Calculated properties

Task: estimate the DFT (LDA) result for polar o-HfO2 co-doped on the cation sublattice with La (6.25%) and Nb (6.25%) (Hf28La2Nb2O64 SQS (one configuration), (001) film strained biaxially by 0%, collective polarization reversal, anions crossing the cation planes, Pbcm-mediated) (remark: the same calculation in r2SCAN+rVV10 missed its lab check; real films switch at far lower fields).
Answer: Ec,int from the path's maximum slope, forward direction 18.2 MV/cm and intrinsic coercive field from the maximum slope of the switching path, backward 17.5 MV/cm

Q: What does DFT (r2SCAN) give for interfacial Pb in the Cu(111)/N-TiN(111) coincidence interface (N-terminated TiN) (substituting on the most compressed Cu site, one solute atom per 0.66 nm², matched at 4:3 surface cells, rotated by 30°, TiN strained by -2.4% and -2.4%) (remark: not checked against measurements; an idealized interface, with no sites tried inside the TiN)?
A: The solute binding energy relative to a substitutional site in bulk Cu, negative if bound is 0.68 eV.

Q: What does rev-vdW-DF2 give for the reaction Ru(acac)3* → Ru(acac)2* + acac* on Ru(10-15) precovered with 10.6 B per nm² (1.69 nm² cell, acac: acetylacetonate) (remark: this method missed its lab check on clean surfaces' barriers; the surface itself rearranges; the program warned about an electronic state; the search may have missed a lower arrangement of the layer; DFT didn't follow the whole path)?
A: The forward activation barrier from the adsorbed reactant is 0.70 eV.

Q: What does HSE06 on r2SCAN geometries give for an O atom (bonded to 1 In and 3 Zn; 3.05 Å from the defect) at interstitial H (charge -1; as a hydroxyl; nearest metals Zn at 2.4 Å, Zn at 2.4 Å, Zn at 2.6 Å, Zn at 2.8 Å and In at 2.9 Å) in amorphous ternary oxide containing indium and zinc in a mole ratio of 1 to 5 (remark: such values missed their lab check; a learned potential made the glass; it may ionize in a larger cell; metals trap two of the electrons, and in HSE06 such forms are almost never as stable as charge +1)?
A: The ¹⁷O quadrupole coupling C_Q (eQV_zz/h) is -3.63 MHz.

Q: What does PBEsol on HSE06 geometries give for Ge on Ga's site next to a vacancy of N in wurtzite GaN (P63mc) (charge +1, spin 1/2, about C3v symmetry, nucleus: N with 4 Ga at 1.94 to 1.96 Å, 4.56 Å from the atom with the most spin, mean of 6 alike)?
A: The a_iso(¹⁴N) is 1.24 MHz, the nitrogen-14 anisotropic hyperfine parameter (A∥ − a)/2 is 0.23 MHz, the ¹⁴N nuclear quadrupole coupling constant is -0.06 MHz and the spin-up minus spin-down electron count in the atom's Voronoi cell is 0.005 electrons.

Task: estimate the PBEsol on HSE06+D3(BJ) geometries result for an O dangling bond (backed by one Hf) with F in place of the O (charge 0; 1.5 Å into the amorphous HfO2 from the interface; nearest its centre are F at 0.0 Å, Hf at 1.9 Å and O at 2.9 Å) in a stack of amorphous HfO2 on monolayer WS2 (remark: atoms' shifts narrowly missed their lab check; one small model of the interface).
Answer: defect-induced initial-state Hf 4f CLS of a single atom at 1.9 Å from the centre of the defect 0.26 eV, mean initial-state O 1s core-level shift (CLS) in binding energy due to the defect for 2 atoms at 2.9 Å from its centre -0.01 eV, defect-induced chemical shift of the oxygen 1s binding energy (initial state, one atom, 3rd highest value among 3 environments at 3.0 Å from the defect centre) -0.25 eV, defect-induced chemical shift of the oxygen 1s binding energy (initial state, one atom, 2nd highest value among 3 environments at 3.0 Å from the defect centre) 0.01 eV, change in O 1s binding energy on introducing the defect (initial-state model, single-atom value, highest among 3 kinds of site 3.0 Å from the defect centre) 0.07 eV and defect-induced initial-state O 1s CLS of a single atom at 3.1 Å from the centre of the defect -0.02 eV

Task: estimate the HSE06-D3(BJ)//r2SCAN+rVV10 result for the reaction InCl3(g) → InCl2* + Cl* (dissociative adsorption) at the two atoms of one dimer (bare Si and bare Si) on otherwise Cl-covered Si(001)-2×1 (2.36 nm² cell) (remark: not checked against measurements).
Answer: reaction energy ΔE, separated reactants → product -3.07 eV

Task: estimate the hybrid DFT (HSE06) result for a copper substitutional on yttrium in cubic yttrium oxide (charge -1, spin 1/2, on the Y site with 6 O at a mean 2.28 Å, about C1 symmetry, nucleus: O with 1 Cu at 2.13 Å and 3 Y at 2.24 to 2.34 Å, 2.13 Å from the atom with the most spin).
Answer: a_iso(¹⁷O) -33.8 MHz, axial component of the ¹⁷O hyperfine tensor, (A∥ − A_iso)/2 -13.4 MHz, ¹⁷O quadrupole coupling constant -2.54 MHz, EFG asymmetry parameter η 0.45, spin-up minus spin-down electron count in the atom's Voronoi cell 0.077 electrons and net s-electron spin within the atom's projector augmented-wave sphere 0.004 electrons

Task: estimate the DFT-PBEsol result for polar o-Hf0.5Zr0.5O2 co-doped on the cation sublattice with Sr (3.12%) and Ta (6.25%) (stress-free, single Zr15Hf14Ta2SrO64 special quasirandom structure, collective polarization reversal through the Pbcm intermediate with oxygen crossing the cation planes) (remark: not checked against measurements).
Answer: polarization switching barrier 140.9 meV per formula unit, end-point energy difference of the switching path (final minus initial) at fixed dopant arrangement -0.9 meV per formula unit and ½ΔP on switching, c-axis component 66.8 μC/cm2

Task: estimate the r2SCAN+rVV10 result for the ligand transfer F* + AlCl(CH3)2 → Cl* + AlF(CH3)2, which hands Cl to a top Al atom (originally bonded to 5 F; already with 1 Cl in place of as many F) on α-AlF3(01-12) at its fivefold site (1.92 nm² cell) (remark: not checked against measurements; other bonds change too; the ligand ends on another atom).
Answer: energy of the separated products relative to the separated reactants 0.28 eV

Q: What does r2SCAN-D4//ωB97X-D3(BJ) give for gaseous RhH(OH)Cl3 (remark: a species has a lower, rearranged form)?
A: The singlet–triplet gap (ES − ET) is 30.5 kJ/mol.

Task: estimate the hybrid DFT (HSE06) result for H_O in a-InSiO (In:Si = 5:1) (average for 5 sites, each surrounded by 2 In and 1 Si, Fermi energy at the conduction band edge, chemical potentials set by ½O2 and ½H2) (remark: a learned potential made the glass; not checked against measurements; some of its traps are shallow in r2SCAN, and may ionise in a larger cell; at some sites another trap is over 1 eV lower).
Answer: defect formation energy, q = -1 5.42 eV